Crystal; Symmetry; System; Method; Result
Ti5Ir; #123; -; BEEF-vdW; V/N 16 Å³/atom
HfFeNiSi2; #119; -; AM05; density of states N(E) averaged over approximately E_F ± 0.2 eV 0.587 states/eV per atom
HfZrMn4; F-43m; -1% uniaxial strain along [110]; PET-OMat-S (machine-learned potential); V/N 14 Å³/atom
ScZrRhCu; #216; +0.75% isotropic strain within the (001) plane; GGA-PBEsol; lowest optical phonon frequency at Γ (imaginary shown as negative) 84.84 1/cm
Co2Sn2Si; P-3m1; -; WC; V/N 17 Å³/atom
NbIr2Al; #225; -; r²SCAN; V/N 15 Å³/atom
Hg4Zn4Se3S5; #1; -; LDA; "hole eff. mass (directional harmonic avg.) 0.117 mₑ; ΔH_mix relative to HgZnS2 (Pna21) and HgZnSe2 (Pna21) 1.303 meV atom⁻¹"
GaIn4AsN4; #8; -; HSE; "density of states N(E) averaged over approximately E_F ± 0.4 eV 0.058 states/eV per atom; ΔH_mix relative to GaIn4N5 (Imm2) and GaIn4As5 (Imm2) 120.6 meV atom⁻¹"
RbIrTe2; P-3m1; -; HSE; V/N 29 Å³/atom
CaMg6La; #187; -; AM05; density of states N(E) averaged over approximately E_F ± 0.2 eV 0.875 states/eV per atom
MgHgS2; #166; at a pressure of 4 GPa; HSE; V/N 22 Å³/atom
Sn3Ge7; #160; -; r²SCAN; density of states N(E) averaged over approximately E_F ± 0.2 eV 0.085 states/eV per atom